Calculated properties

1. free pair of neutral silicon and scandium atoms, lowest electronic state found, spin-unrestricted: scalar-relativistic MP2 (remark: unlike r2SCAN's) N↑ − N↓ at 0.9 Å separation 1, N↑ − N↓ at 2.2 Å separation 3
2. H interstitial in 5:1:6 (In:Ga:Zn) amorphous In-Ga-Zn oxide, charge 0, with H bonded to Zn at 1.70 Å, In at 2.28 Å, and 2.39 Å from the nearest O: r2SCAN (remark: a learned potential made the glass) QTAIM charge of H -0.22 e
3. amorphous SiO2 with 4.1 OH per nm², reaction O-H* + Ta(NtBu)(NMe2)3 → O-Ta(NHtBu)(NMe2)3* (Ta(NtBu)(NMe2)3 = (tert-butylimido)tris(dimethylamido)tantalum), 1.45 nm² cell: HSE06-D3(BJ)//r2SCAN+rVV10 (remark: not checked against measurements; one patch of a glass that a learned potential made; the reference surface relaxed to a lower form; the slab has a lower form) ΔE_rxn (separated reactants → adsorbed products) -2.48 eV
4. monoclinic hafnia (P2_1/c, monoclinic), V(O)–V(Hf) center, charge -1, spin 1/2, on the O site with 3 Hf at a mean 2.08 Å, about C1 symmetry, nucleus: O with 2 Hf at 2.12 to 2.19 Å, with the most spin: HSE06 (remark: this charge is never the stable one) l = 1 component of the spin population in the atom's PAW sphere 0.701 electrons
5. pristine Cu(111), reaction [C4H9S]* + MoCl5 → Cl* + [C4H9S]MoCl4 at a full inhibitor layer of butanethiol (bound by BuSH → C4H9S* + ½ H2; 6.1 per nm²), 1.48 nm² cell, gas at 10 Pa: transition-state theory on r2SCAN+rVV10 (remark: not checked against measurements; a higher saddle may lie on the way; an inhibitor lifts off the surface, over an unknown barrier; from a constrained structure, not a true saddle; includes a rearrangement of the surface; the adsorbed precursor is ionized, so this holds only at about one per cell; the separated products may be too high; the top may be a constrained point on the way into the layer; with estimated vibrations) log10 of the net rate per site in s⁻¹ at 250 °C, for this reaction in the absence of competing ones -10.1, log10 of the net rate per site in s⁻¹ at 400 °C, for this reaction in the absence of competing ones -8.0, log10 of the net rate per site in s⁻¹ at 550 °C, for this reaction in the absence of competing ones -6.6
6. AlN(10-10), with one OH on each top Al and one H on each top N, after adsorbing 2.2 HCl per nm², reaction HCl(g) → HCl(surface, split or whole), 0.93 nm² cell: r2SCAN+rVV10 (remark: not checked against measurements; a rebuilt layer, which a real surface needn't reach; the starting surface has a lower form) mean ΔE_rxn from zero up to this coverage -1.18 eV, ΔEr averaged over the coverage interval starting at 1.1 nm⁻² and ending at this coverage -1.54 eV
7. a-In–Ga–Zn–O with cation ratio In:Ga:Zn = 4:2:3, O atom (bonded to 4 In; 3.95 Å from the defect) at interstitial H (charge +1; as a hydroxyl; nearest metals Zn at 2.4 Å, Zn at 2.5 Å, Ga at 2.6 Å, In at 2.7 Å and In at 2.8 Å): LAK on r2SCAN geometries (remark: such values missed their lab check; a learned potential made the glass) ¹⁷O quadrupole coupling constant (C_Q) -2.20 MHz
8. Mo monomer on bare GaN(10-10): r2SCAN+rVV10 (remark: this method missed its lab check on metal adatoms; may depend on the cell and k-mesh; one such structure, met by chance) adsorption energy of the atom from vacuum, after it has incorporated into or reconstructed the surface -3.351 eV
9. pre-reactive complex for gas-phase ligand exchange between IrF6 and AlH(CH3)2 to form IrHF5 and Al(CH3)2F, quartet: ωB97M-V//ωB97X-D3(BJ) (remark: not checked against measurements; strong spin-orbit coupling is left out) relative enthalpy at 298 K (vs. separated reactants) -254.8 kJ/mol
10. gaseous NbCl, name: niobium monochloride: ωB97M-V//ωB97X-D3(BJ) (remark: not checked against measurements) ionisation energy (vertical) 7.27 eV, adiabatic ionization energy 7.17 eV, vertical EA 1.00 eV
11. free pair of neutral strontium and barium atoms, lowest electronic state found, relative to the separate atoms: scalar-relativistic ωB97M-V (remark: not checked against measurements) interaction energy at a separation of 0.35 Å 8215.4 eV, interaction energy at a separation of 0.4 Å 5623.6 eV, interaction energy at a separation of 0.45 Å 4022.5 eV, interaction energy at a separation of 0.5 Å 2986.6 eV, interaction energy at a separation of 0.6 Å 1735.1 eV, interaction energy at a separation of 0.7 Å 1024.6 eV
12. NH2NH* → NH2* + NH* on Hf/N-terminated HfN(100): harmonic transition-state theory on RPBE//rev-vdW-DF2 (remark: the program warned about an electronic state) log₁₀ of the forward rate constant kf (s⁻¹) at 200 °C 7.4, log₁₀ of the forward rate constant kf (s⁻¹) at 300 °C 8.5, log₁₀ of the forward rate constant kf (s⁻¹) at 400 °C 9.3, log₁₀(k_−1/s⁻¹), reverse step, per site with θ = 1 for each reacting adsorbate, T = 300 °C -5.9
13. Y,Sc-codoped t-HfO2 (P42/nmc) with 6.25% Y and 6.25% Sc on the cation sublattice and 3.12% of O sites vacant for charge compensation, stress-free, one quasi-random Hf28Y2Sc2O62 cell: r2SCAN+rVV10 (remark: the tetragonal cell is distorted, and is tetragonal only on average) effective coordination number of O 3.5, mean bond length of oxygen atoms 2.144 Å
14. Ge(001)-(2×1):H surface, apart from the reacting sites, reaction SiHCl3(g) → SiHCl2* + Cl* (dissociative adsorption) at the two atoms of one dimer (bare Ge and bare Ge), 2.56 nm² cell: rev-vdW-DF2//r2SCAN+rVV10 (remark: r2SCAN+rVV10 missed its lab check on barriers) activation energy with respect to the adsorbed reactant 0.43 eV, apparent activation energy (TS relative to the separated reactants) 0.07 eV, reverse activation energy 1.39 eV, overall energy barrier (largest rise from any state to a later one) 0.43 eV
15. amorphous In-Zn oxide (In:Zn = 1:3), In atom (neighbours O at 2.07, 2.07, 2.16, 2.22 and 2.35 Å; nearest metal Zn at 3.16 Å; 4.99 Å from the defect) at an O vacancy (charge +1; the missing O was bonded to 2 In and 2 Zn; nearest metals Zn at 1.8 Å, In at 2.1 Å, Zn at 2.2 Å, In at 2.9 Å and Zn at 3.0 Å): LAK on r2SCAN geometries (remark: a learned potential made the glass; it may ionize in a larger cell; this form is never the stable one in HSE06) Ns↑ − Ns↓ in the atom's PAW sphere 0.001 electrons, p contribution to the atom's net spin in its projector augmented-wave (PAW) sphere 0.002 electrons, d component of the site-projected spin magnetisation (PAW sphere) 0.001 electrons
16. reaction iPr-dad* → 2 CH3CH(CH3)NCH* on Ni/Si-terminated NiSi(111), iPr-dad: 1,4-diisopropyl-1,4-diazabutadiene: harmonic transition-state theory on rev-vdW-DF2 (remark: this method missed its lab check on barriers; the surface itself rearranges; the barrier may be too low, as DFT didn't follow the whole path) log₁₀ of the forward rate constant kf (s⁻¹) at 200 °C 6.8, log₁₀ of the forward rate constant kf (s⁻¹) at 300 °C 8.1, log₁₀ of the forward rate constant kf (s⁻¹) at 400 °C 8.9